First-principles data

Calculations on Sr4Ag2N [I4/mmm] with optB88-vdW yield an electronic density of states near the Fermi level (within about 0.2 eV) of 0.507 states/eV per atom.